Computed values

Task: estimate the DFT (r2SCAN) result for an O atom (bonded to 1 In and 2 Zn; 2.63 Å from the defect) at interstitial H (charge +1; as a hydroxyl; nearest metals Ga at 2.2 Å, Zn at 2.4 Å, Zn at 2.6 Å, Ga at 2.9 Å and In at 2.9 Å) in a-In–Ga–Zn–O with cation ratio In:Ga:Zn = 2:1:3 (remark: not checked against measurements; a learned potential made the glass; without the cell's charged background, about 0.2 eV higher per unit of positive charge; with the core hole its sign may differ).
Answer: initial-state contribution to the O 1s binding energy shift from the average over O atoms in the defect-free film -0.33 eV and O 1s BE shift (initial state only, same atom, defective minus pristine) 0.07 eV

Q: What does DFT (r2SCAN) give for an O atom (bonded to 3 Ga; 3.39 Å from the defect) at interstitial H (charge +1; as a hydroxyl; nearest metals Ga at 2.3 Å, Ga at 2.5 Å, In at 2.8 Å, Ga at 2.8 Å and In at 3.3 Å) in indium gallium oxide (amorphous, 1 In per 5 Ga) (remark: not checked against measurements; a learned potential made the glass; includes a lasting rearrangement of the glass; without the cell's charged background, about 0.2 eV higher per unit of positive charge; with the core hole its sign may differ)?
A: The initial-state contribution to the O 1s binding energy shift from the average over O atoms in the defect-free film is -0.08 eV and the O 1s BE shift (initial state only, same atom, defective minus pristine) is -0.15 eV.

Task: estimate the DFT (r2SCAN) result for an O atom (bonded to 4 In; 2.50 Å from the defect) at interstitial H (charge +1; as a hydroxyl; nearest metals In at 2.4 Å, In at 2.7 Å, In at 2.7 Å, In at 2.8 Å and In at 2.8 Å) in amorphous In2O3 (remark: not checked against measurements; a learned potential made the glass; without the cell's charged background, about 0.2 eV higher per unit of positive charge; with the core hole its sign may differ).
Answer: initial-state contribution to the O 1s binding energy shift from the average over O atoms in the defect-free film 0.02 eV and O 1s BE shift (initial state only, same atom, defective minus pristine) 0.04 eV

Q: What does DFT (r2SCAN) give for an O atom (bonded to 2 In and 2 Ga; 2.72 Å from the defect) at an O vacancy (charge 0; the missing O was bonded to 1 In, 1 Ga and 2 Zn; nearest metals In at 1.7 Å, Zn at 1.9 Å, Zn at 2.2 Å, Ga at 2.6 Å and In at 3.6 Å) in a-In–Ga–Zn–O with cation ratio In:Ga:Zn = 3:2:1 (remark: not checked against measurements; a learned potential made the glass; includes a lasting rearrangement of the glass; with the core hole its sign may differ)?
A: The initial-state contribution to the O 1s binding energy shift from the average over O atoms in the defect-free film is 0.35 eV and the O 1s BE shift (initial state only, same atom, defective minus pristine) is 0.11 eV.

Q: What does DFT (r2SCAN) give for an O atom (bonded to 1 In and 2 Ga; 3.27 Å from the defect) at an O vacancy (charge +2; the missing O was bonded to 2 In and 1 Ga; nearest metals In at 2.1 Å, In at 2.7 Å, Ga at 3.0 Å, Ga at 3.0 Å and Ga at 3.2 Å) in indium gallium oxide (amorphous, 1 In per 1 Ga) (remark: not checked against measurements; a learned potential made the glass; includes a lasting rearrangement of the glass; without the cell's charged background, about 0.2 eV higher per unit of positive charge; with the core hole its sign may differ)?
A: The initial-state contribution to the O 1s binding energy shift from the average over O atoms in the defect-free film is 0.42 eV and the O 1s BE shift (initial state only, same atom, defective minus pristine) is -0.11 eV.

Task: estimate the DFT (r2SCAN) result for an O atom (bonded to 4 Zn; 2.65 Å from the defect) at interstitial H (charge +1; as a hydroxyl; nearest metals Zn at 2.4 Å, Zn at 2.5 Å, Zn at 2.5 Å, Zn at 2.6 Å and Zn at 2.8 Å) in amorphous Ga-Zn oxide (Ga:Zn = 1:5) (remark: not checked against measurements; a learned potential made the glass; includes a lasting rearrangement of the glass; without the cell's charged background, about 0.2 eV higher per unit of positive charge; with the core hole its sign may differ).
Answer: initial-state contribution to the O 1s binding energy shift from the average over O atoms in the defect-free film 0.11 eV and O 1s BE shift (initial state only, same atom, defective minus pristine) 0.25 eV

Q: What does DFT (r2SCAN) give for an O atom (bonded to 1 In and 2 Ga; 2.61 Å from the defect) at an O vacancy with one H 3.9 Å away (charge -1; as H on metal; the missing O was bonded to 1 In, 2 Ga and 1 Zn; the metals nearest to the vacant site are Ga at 1.8 Å, In at 2.0 Å, In at 2.2 Å, Zn at 2.5 Å and In at 3.2 Å) in a-In–Ga–Zn–O with cation ratio In:Ga:Zn = 1:2:1 (remark: not checked against measurements; a learned potential made the glass; the structure isn't a minimum in HSE06; metals trap two of the electrons, and in HSE06 such forms are almost never as stable as charge +1; without the cell's charged background, about 0.2 eV higher per unit of positive charge; with the core hole its sign may differ)?
A: The initial-state contribution to the O 1s binding energy shift from the average over O atoms in the defect-free film is -0.20 eV and the O 1s BE shift (initial state only, same atom, defective minus pristine) is -0.01 eV.

Task: estimate the DFT (r2SCAN) result for an O atom (bonded to 2 In and 2 Zn; 3.87 Å from the defect) at interstitial H (charge -1; as H on metal; nearest metals In at 1.8 Å, In at 2.1 Å, Zn at 2.2 Å, Zn at 2.4 Å and Zn at 3.2 Å) in amorphous In-Ga-Zn oxide (In:Ga:Zn = 1:1:4) (remark: not checked against measurements; a learned potential made the glass; usually not the lowest form at this charge; without the cell's charged background, about 0.2 eV higher per unit of positive charge; with the core hole its sign may differ).
Answer: initial-state contribution to the O 1s binding energy shift from the average over O atoms in the defect-free film -0.05 eV and O 1s BE shift (initial state only, same atom, defective minus pristine) -0.07 eV

Q: What does DFT (r2SCAN) give for an O atom (bonded to 4 Ga; 3.33 Å from the defect) at interstitial H (charge -1; as H on metal; nearest metals Ga at 1.6 Å, Ga at 2.8 Å, Ga at 2.9 Å, Ga at 3.0 Å and Ga at 3.2 Å) in amorphous Ga₂O₃ (remark: not checked against measurements; a learned potential made the glass; usually not the lowest form at this charge; without the cell's charged background, about 0.2 eV higher per unit of positive charge; with the core hole its sign may differ)?
A: The initial-state contribution to the O 1s binding energy shift from the average over O atoms in the defect-free film is -0.59 eV and the O 1s BE shift (initial state only, same atom, defective minus pristine) is -0.09 eV.

Q: What does DFT (r2SCAN) give for an O atom (bonded to 2 In and 1 Ga; 3.04 Å from the defect) at an O vacancy holding two H (charge +2; as one H on metal and a hydroxyl; the missing O was bonded to 2 In and 1 Ga; nearest metals Ga at 1.9 Å, In at 2.7 Å, Ga at 3.0 Å, Ga at 3.2 Å and In at 3.4 Å) in indium gallium oxide (amorphous, 1 In per 2 Ga) (remark: not checked against measurements; a learned potential made the glass; without the cell's charged background, about 0.2 eV higher per unit of positive charge; with the core hole its sign may differ)?
A: The initial-state contribution to the O 1s binding energy shift from the average over O atoms in the defect-free film is 0.15 eV and the O 1s BE shift (initial state only, same atom, defective minus pristine) is 0.19 eV.

Task: estimate the DFT (r2SCAN) result for an O atom (bonded to 2 In and 2 Zn; 3.87 Å from the defect) at interstitial H (charge +1; as a hydroxyl; nearest metals Zn at 2.3 Å, In at 2.6 Å, In at 2.7 Å, In at 2.8 Å and In at 3.0 Å) in indium zinc oxide (amorphous, 2 In per 1 Zn) (remark: not checked against measurements; a learned potential made the glass; without the cell's charged background, about 0.2 eV higher per unit of positive charge; with the core hole its sign may differ).
Answer: initial-state contribution to the O 1s binding energy shift from the average over O atoms in the defect-free film 0.21 eV and O 1s BE shift (initial state only, same atom, defective minus pristine) 0.30 eV

Task: estimate the DFT (r2SCAN) result for an O atom (bonded to 4 In; 2.95 Å from the defect) at an O vacancy holding one H (charge +1; as H on metal; the missing O was bonded to 3 In; nearest metals In at 2.0 Å, In at 2.3 Å, In at 2.3 Å, Zn at 3.0 Å and In at 3.4 Å) in indium zinc oxide (amorphous, 5 In per 1 Zn) (remark: not checked against measurements; a learned potential made the glass; without the cell's charged background, about 0.2 eV higher per unit of positive charge; with the core hole its sign may differ).
Answer: initial-state contribution to the O 1s binding energy shift from the average over O atoms in the defect-free film 0.68 eV and O 1s BE shift (initial state only, same atom, defective minus pristine) 0.20 eV

Task: estimate the DFT (r2SCAN) result for an O atom (bonded to 1 In, 2 Ga and 1 Zn; 2.97 Å from the defect) at an O vacancy holding two H (charge 0; as two H on metals; the missing O was bonded to 1 In, 1 Ga and 1 Zn; nearest metals Ga at 1.7 Å, Zn at 2.1 Å, In at 2.2 Å, Zn at 3.4 Å and Ga at 3.5 Å) in a-In–Ga–Zn–O with cation ratio In:Ga:Zn = 2:1:2 (remark: not checked against measurements; a learned potential made the glass; with the core hole its sign may differ).
Answer: initial-state contribution to the O 1s binding energy shift from the average over O atoms in the defect-free film 0.56 eV and O 1s BE shift (initial state only, same atom, defective minus pristine) -0.28 eV

Task: estimate the DFT (r2SCAN) result for an O atom (bonded to 3 In; 2.96 Å from the defect) at an O vacancy holding one H (charge +1; as H on metal; the missing O was bonded to 2 In and 2 Zn; nearest metals Zn at 1.7 Å, Zn at 1.8 Å, In at 2.5 Å, In at 2.7 Å and Zn at 3.6 Å) in a-In–Ga–Zn–O with cation ratio In:Ga:Zn = 3:1:1 (remark: not checked against measurements; a learned potential made the glass; without the cell's charged background, about 0.2 eV higher per unit of positive charge; with the core hole its sign may differ).
Answer: initial-state contribution to the O 1s binding energy shift from the average over O atoms in the defect-free film -0.15 eV and O 1s BE shift (initial state only, same atom, defective minus pristine) 0.18 eV

Q: What does DFT (r2SCAN) give for an O atom (bonded to 3 Ga; 3.11 Å from the defect) at an O vacancy holding one H (charge -1; as H on metal; the missing O was bonded to 3 In and 1 Ga; nearest metals In at 2.1 Å, In at 2.2 Å, Ga at 2.5 Å, In at 2.7 Å and In at 3.6 Å) in indium gallium oxide (amorphous, 3 In per 1 Ga) (remark: not checked against measurements; a learned potential made the glass; it may ionize in a larger cell; metals trap two of the electrons, and in HSE06 such forms are almost never as stable as charge +1; without the cell's charged background, about 0.2 eV higher per unit of positive charge; with the core hole its sign may differ)?
A: The initial-state contribution to the O 1s binding energy shift from the average over O atoms in the defect-free film is -0.18 eV and the O 1s BE shift (initial state only, same atom, defective minus pristine) is 0.07 eV.

Q: What does DFT (r2SCAN) give for an O atom (bonded to 3 Ga; 3.24 Å from the defect) at interstitial H (charge -1; as a hydroxyl; nearest metals Ga at 2.5 Å, Ga at 2.7 Å, Ga at 3.1 Å, Ga at 3.3 Å and Ga at 3.3 Å) in amorphous Ga-Zn oxide (Ga:Zn = 2:1) (remark: not checked against measurements; a learned potential made the glass; metals trap two of the electrons; includes a lasting rearrangement of the glass; without the cell's charged background, about 0.2 eV higher per unit of positive charge; with the core hole its sign may differ)?
A: The initial-state contribution to the O 1s binding energy shift from the average over O atoms in the defect-free film is -0.10 eV and the O 1s BE shift (initial state only, same atom, defective minus pristine) is -0.35 eV.

Task: estimate the DFT (r2SCAN) result for an O atom (bonded to 2 Ga and 1 Zn; 3.30 Å from the defect) at interstitial H (charge -1; as a hydroxyl; nearest metals Ga at 2.4 Å, Ga at 2.6 Å, Zn at 2.7 Å, Ga at 3.0 Å and Ga at 3.2 Å) in amorphous Ga-Zn oxide (Ga:Zn = 5:1) (remark: not checked against measurements; a learned potential made the glass; metals trap two of the electrons; includes a lasting rearrangement of the glass; without the cell's charged background, about 0.2 eV higher per unit of positive charge; with the core hole its sign may differ).
Answer: initial-state contribution to the O 1s binding energy shift from the average over O atoms in the defect-free film -0.36 eV and O 1s BE shift (initial state only, same atom, defective minus pristine) -0.03 eV

Q: What does DFT (r2SCAN) give for an O atom (neighbours Ga at 1.83 Å (which has 4 O), In at 2.11 Å (5 O), In at 2.13 Å (4 O); 2.59 Å from the defect) at an O vacancy holding one H (charge +1; as H on metal; the missing O was bonded to 3 In; nearest metals In at 2.0 Å, In at 2.1 Å, In at 2.4 Å, Ga at 3.1 Å and Zn at 3.3 Å) in amorphous In-Ga-Zn oxide (In:Ga:Zn = 2:3:1) (remark: not checked against measurements; a learned potential made the glass; without the cell's charged background, about 0.2 eV higher per unit of positive charge; with the core hole its sign may differ)?
A: The initial-state contribution to the O 1s binding energy shift from the average over O atoms in the defect-free film is 0.03 eV and the O 1s BE shift (initial state only, same atom, defective minus pristine) is 0.39 eV.

Q: What does DFT (r2SCAN) give for an O atom (bonded to 2 In and 2 Zn; 2.71 Å from the defect) at an O vacancy holding two H (charge +2; as one H on metal and a hydroxyl; the missing O was bonded to 3 In and 1 Zn; nearest metals Zn at 1.7 Å, In at 2.0 Å, In at 2.6 Å, In at 3.0 Å and In at 3.6 Å) in indium zinc oxide (amorphous, 1 In per 3 Zn) (remark: not checked against measurements; a learned potential made the glass; without the cell's charged background, about 0.2 eV higher per unit of positive charge; with the core hole its sign may differ)?
A: The initial-state contribution to the O 1s binding energy shift from the average over O atoms in the defect-free film is 0.00 eV and the O 1s BE shift (initial state only, same atom, defective minus pristine) is 0.29 eV.

Q: What does DFT (r2SCAN) give for an O atom (bonded to 1 In and 2 Ga; 3.96 Å from the defect) at interstitial H (charge +1; as a hydroxyl; nearest metals Ga at 2.4 Å, In at 2.6 Å, Ga at 2.7 Å, In at 2.7 Å and Ga at 2.8 Å) in indium gallium oxide (amorphous, 2 In per 1 Ga) (remark: not checked against measurements; a learned potential made the glass; without the cell's charged background, about 0.2 eV higher per unit of positive charge; with the core hole its sign may differ)?
A: The initial-state contribution to the O 1s binding energy shift from the average over O atoms in the defect-free film is -0.08 eV and the O 1s BE shift (initial state only, same atom, defective minus pristine) is 0.01 eV.

Q: What does DFT (r2SCAN) give for an O atom (bonded to 2 In, 1 Ga and 1 Zn; 2.55 Å from the defect) at an O vacancy (charge +2; the missing O was bonded to 4 In; nearest metals In at 2.0 Å, In at 2.6 Å, In at 2.6 Å, In at 2.7 Å and In at 3.6 Å) in amorphous In-Ga-Zn oxide (In:Ga:Zn = 4:1:1) (remark: not checked against measurements; a learned potential made the glass; includes a lasting rearrangement of the glass; without the cell's charged background, about 0.2 eV higher per unit of positive charge; with the core hole its sign may differ)?
A: The initial-state contribution to the O 1s binding energy shift from the average over O atoms in the defect-free film is 0.80 eV and the O 1s BE shift (initial state only, same atom, defective minus pristine) is 0.00 eV.

Task: estimate the DFT (r2SCAN) result for an O atom (neighbours Zn at 1.93 Å (which has 4 O), Zn at 1.97 Å (4 O), Zn at 1.98 Å (4 O), Zn at 2.04 Å (4 O)) in indium zinc oxide (amorphous, 1 In per 5 Zn) (defect-free, quenched sample 3) (remark: not checked against measurements; a learned potential made the glass).
Answer: initial-state contribution to the O 1s binding energy shift from the average over O atoms in the defect-free film 0.12 eV

Q: What does DFT (r2SCAN) give for an O atom (bonded to 2 In and 1 Ga; 2.58 Å from the defect) at an O vacancy with one H 2.7 Å away (charge -1; as H on metal; the missing O was bonded to 1 In and 3 Zn; the metals nearest to the vacant site are In at 1.4 Å, Zn at 2.2 Å, Zn at 2.4 Å, Zn at 3.0 Å and In at 3.2 Å) in amorphous InGaZnO₄ (remark: not checked against measurements; a learned potential made the glass; metals trap two of the electrons, and in HSE06 such forms are almost never as stable as charge +1; includes a lasting rearrangement of the glass; without the cell's charged background, about 0.2 eV higher per unit of positive charge; with the core hole its sign may differ)?
A: The initial-state contribution to the O 1s binding energy shift from the average over O atoms in the defect-free film is 0.16 eV and the O 1s BE shift (initial state only, same atom, defective minus pristine) is 0.46 eV.

Q: What does DFT (r2SCAN) give for an O atom (bonded to 1 Ga and 3 Zn; 3.24 Å from the defect) at interstitial H (charge +1; as a hydroxyl; nearest metals Ga at 2.2 Å, Ga at 2.4 Å, Zn at 2.5 Å, Zn at 2.7 Å and Zn at 2.9 Å) in gallium zinc oxide (amorphous, 1 Ga per 2 Zn) (remark: not checked against measurements; a learned potential made the glass; without the cell's charged background, about 0.2 eV higher per unit of positive charge; with the core hole its sign may differ)?
A: The initial-state contribution to the O 1s binding energy shift from the average over O atoms in the defect-free film is 0.31 eV and the O 1s BE shift (initial state only, same atom, defective minus pristine) is 0.22 eV.

Q: What does DFT (r2SCAN) give for an O atom (bonded to 4 Zn; 3.92 Å from the defect) at interstitial H (charge +1; as a hydroxyl; nearest metals Ga at 2.2 Å, Zn at 2.3 Å, Zn at 2.3 Å, Zn at 2.7 Å and Zn at 2.8 Å) in amorphous In-Ga-Zn oxide (In:Ga:Zn = 1:3:6) (remark: not checked against measurements; a learned potential made the glass; includes a lasting rearrangement of the glass; without the cell's charged background, about 0.2 eV higher per unit of positive charge; with the core hole its sign may differ)?
A: The initial-state contribution to the O 1s binding energy shift from the average over O atoms in the defect-free film is 0.15 eV and the O 1s BE shift (initial state only, same atom, defective minus pristine) is 0.15 eV.

Task: estimate the DFT (r2SCAN) result for an O atom (bonded to 3 In and 1 Zn; 2.71 Å from the defect) at an O vacancy with one H 2.3 Å away (charge -1; as H on metal; the missing O was bonded to 1 In, 1 Ga and 1 Zn; the metals nearest to the vacant site are Ga at 1.6 Å, In at 1.8 Å, Zn at 2.6 Å, Zn at 2.9 Å and Ga at 3.4 Å) in a-In–Ga–Zn–O with cation ratio In:Ga:Zn = 2:1:1 (remark: not checked against measurements; a learned potential made the glass; metals trap two of the electrons, and in HSE06 such forms are almost never as stable as charge +1; without the cell's charged background, about 0.2 eV higher per unit of positive charge; with the core hole its sign may differ).
Answer: initial-state contribution to the O 1s binding energy shift from the average over O atoms in the defect-free film -0.20 eV and O 1s BE shift (initial state only, same atom, defective minus pristine) -0.23 eV

Task: estimate the DFT (r2SCAN) result for an O atom (bonded to 1 Ga and 3 Zn; 3.12 Å from the defect) at an O vacancy with one H 2.8 Å away (charge -1; as H on metal; the missing O was bonded to 1 In, 1 Ga and 2 Zn; the metals nearest to the vacant site are Ga at 1.5 Å, In at 1.8 Å, Zn at 2.7 Å, Zn at 2.9 Å and Zn at 3.0 Å) in a-In–Ga–Zn–O with cation ratio In:Ga:Zn = 3:1:2 (remark: not checked against measurements; a learned potential made the glass; it may ionize in a larger cell; metals trap two of the electrons, and in HSE06 such forms are almost never as stable as charge +1; without the cell's charged background, about 0.2 eV higher per unit of positive charge; with the core hole its sign may differ).
Answer: initial-state contribution to the O 1s binding energy shift from the average over O atoms in the defect-free film 0.33 eV and O 1s BE shift (initial state only, same atom, defective minus pristine) -0.06 eV

Q: What does DFT (r2SCAN) give for an O atom (bonded to 1 In and 3 Zn; 2.94 Å from the defect) at an O vacancy holding one H (charge +1; as H on metal; the missing O was bonded to 3 In; nearest metals In at 1.9 Å, In at 2.3 Å, In at 2.6 Å, Zn at 3.3 Å and Zn at 3.3 Å) in indium zinc oxide (amorphous, 1 In per 1 Zn) (remark: not checked against measurements; a learned potential made the glass; includes a lasting rearrangement of the glass; without the cell's charged background, about 0.2 eV higher per unit of positive charge; with the core hole its sign may differ)?
A: The initial-state contribution to the O 1s binding energy shift from the average over O atoms in the defect-free film is 0.26 eV and the O 1s BE shift (initial state only, same atom, defective minus pristine) is -0.02 eV.

Q: What does DFT (r2SCAN) give for an O atom (bonded to 2 Ga and 1 Zn; 3.20 Å from the defect) at an O vacancy (charge 0; the missing O was bonded to 2 Ga and 1 Zn; nearest metals Ga at 1.6 Å, Zn at 1.7 Å, Ga at 2.8 Å, Zn at 3.0 Å and Ga at 3.2 Å) in gallium zinc oxide (amorphous, 1 Ga per 1 Zn) (remark: not checked against measurements; a learned potential made the glass; with the core hole its sign may differ)?
A: The initial-state contribution to the O 1s binding energy shift from the average over O atoms in the defect-free film is 0.38 eV and the O 1s BE shift (initial state only, same atom, defective minus pristine) is 0.21 eV.

Task: estimate the DFT (r2SCAN) result for an O atom (bonded to 1 In, 1 Ga and 1 Zn; 3.34 Å from the defect) at an O vacancy (charge 0; the missing O was bonded to 2 In, 1 Ga and 1 Zn; nearest metals Ga at 1.6 Å, In at 1.9 Å, Zn at 2.3 Å, In at 2.7 Å and Ga at 3.0 Å) in a-In–Ga–Zn–O with cation ratio In:Ga:Zn = 1:1:2 (remark: not checked against measurements; a learned potential made the glass; includes a lasting rearrangement of the glass; with the core hole its sign may differ).
Answer: initial-state contribution to the O 1s binding energy shift from the average over O atoms in the defect-free film -0.10 eV and O 1s BE shift (initial state only, same atom, defective minus pristine) -0.04 eV

Q: What does DFT (r2SCAN) give for an O atom (bonded to 1 Ga and 3 Zn; 3.45 Å from the defect) at an O vacancy (charge +2; the missing O was bonded to 2 Ga and 1 Zn; nearest metals Ga at 2.0 Å, Zn at 2.2 Å, Ga at 2.2 Å, Ga at 2.9 Å and Ga at 2.9 Å) in amorphous In-Ga-Zn oxide (In:Ga:Zn = 1:3:2) (remark: not checked against measurements; a learned potential made the glass; without the cell's charged background, about 0.2 eV higher per unit of positive charge; with the core hole its sign may differ)?
A: The initial-state contribution to the O 1s binding energy shift from the average over O atoms in the defect-free film is -0.16 eV and the O 1s BE shift (initial state only, same atom, defective minus pristine) is 0.20 eV.

Q: What does DFT (r2SCAN) give for an O atom (bonded to 2 In and 2 Zn; 3.54 Å from the defect) at interstitial H (charge -1; as a hydroxyl; nearest metals Zn at 2.3 Å, Zn at 2.5 Å, In at 2.6 Å, In at 2.6 Å and In at 2.8 Å) in indium zinc oxide (amorphous, 1 In per 2 Zn) (remark: not checked against measurements; a learned potential made the glass; it may ionize in a larger cell; metals trap two of the electrons, and in HSE06 such forms are almost never as stable as charge +1; includes a lasting rearrangement of the glass; without the cell's charged background, about 0.2 eV higher per unit of positive charge; with the core hole its sign may differ)?
A: The initial-state contribution to the O 1s binding energy shift from the average over O atoms in the defect-free film is 0.48 eV and the O 1s BE shift (initial state only, same atom, defective minus pristine) is 0.21 eV.